DFT results

[r2SCAN meta-GGA] Ti2TaGe3 [Pmmm, #47]: energy of formation = -0.3 eV/atom